Calculated properties

BaO$_{4}$SnSr [P4/nmm] by AFQMC on the volume (with the RPA's size correction and r2SCAN's curve) -> volume by AFQMC 15.49 Å³ per atom, bulk modulus by AFQMC 119 GPa
cubic magnesium hexafluorozirconate by AFQMC on the volume (with the RPA's size correction and r2SCAN's curve) -> volume by AFQMC 15.74 Å³ per atom, bulk modulus by AFQMC 82 GPa
Ba2PI [R-3m] by AFQMC on the volume (with the RPA's size correction and r2SCAN+rVV10's curve) -> volume by AFQMC 39.62 Å³ per atom, bulk modulus by AFQMC 31 GPa